Computed values

Compound	Space group	Functional	Result
orthorhombic SrAg$_2$GeO$_4$	I222, no. 23	r2SCAN meta-GGA	electron density of states mass 0.33 m_e; effective density of conduction states at 300 K 4.8e+18 per cm³; distance to the next conduction band 3.10 eV; hole mass 1.0 m_e; hole density of states mass 1.1 m_e; effective density of valence states at 300 K 3.1e+19 per cm³
orthorhombic CsCdHfF$_7$	Cmcm, no. 63	r2SCAN meta-GGA	electron density of states mass 0.58 m_e; effective density of conduction states at 300 K 1.1e+19 per cm³; distance to the next conduction band 0.83 eV; hole mass 10 m_e; hole density of states mass 19 m_e; effective density of valence states at 300 K 2.1e+21 per cm³
LiBS3	Pnma	r2SCAN meta-GGA	electron density of states mass 2.0 m_e; effective density of conduction states at 300 K 7.3e+19 per cm³; distance to the next conduction band 0.00 eV; hole mass 1.7 m_e; hole density of states mass 2.6 m_e; effective density of valence states at 300 K 1e+20 per cm³
triclinic C$_{18}$H$_{26}$F$_{12}$HgN$_2$P$_2$S$_2$	P$\bar{1}$, no. 2	r²SCAN+rVV10	electron density of states mass 3.2 m_e; effective density of conduction states at 300 K 1.5e+20 per cm³; distance to the next conduction band 0.75 eV; hole mass 8.4 m_e; hole density of states mass 10 m_e; effective density of valence states at 300 K 8.3e+20 per cm³
triclinic KFeRhSe$_3$	P$\bar{1}$, no. 2	r2SCAN meta-GGA	electron density of states mass 2.2 m_e; effective density of conduction states at 300 K 8.3e+19 per cm³; distance to the next conduction band of its spin 0.18 eV; hole mass 2.5 m_e; hole density of states mass 4.1 m_e; effective density of valence states at 300 K 2.1e+20 per cm³
monoclinic CaAl$_2$GeO$_6$	C2/c, no. 15	r2SCAN meta-GGA	electron density of states mass 0.47 m_e; effective density of conduction states at 300 K 8.2e+18 per cm³; distance to the next conduction band 1.86 eV; hole mass 4.8 m_e; hole density of states mass 6.9 m_e; effective density of valence states at 300 K 4.5e+20 per cm³
orthorhombic TlBiSeCl$_2$	Cmcm, no. 63	r²SCAN+rVV10	electron density of states mass 0.28 m_e; effective density of conduction states at 300 K 3.6e+18 per cm³; distance to the next conduction band 0.25 eV; hole mass 0.14 m_e; hole density of states mass 0.39 m_e; effective density of valence states at 300 K 6.1e+18 per cm³
tetragonal CaZn$_2$MnF$_8$	I$\bar{4}$, no. 82	r²SCAN+U	electron density of states mass 0.32 m_e; effective density of conduction states at 300 K 4.6e+18 per cm³; distance to the next conduction band of its spin 3.89 eV; distance to the conduction bottom of the other spin 0.29 eV; hole mass 18 m_e; hole density of states mass 18 m_e